| crystal | symmetry | functional | size of the spin moment per plutonium atom with spin-orbit interaction included [Bohr magnetons] | total spin moment (SOC included) [μB per formula unit] |
|---|---|---|---|---|
| RbPuGe₂Br₈ | P1̄, no. 2 | r2SCAN+rVV10 | 4.63 | 4.86 |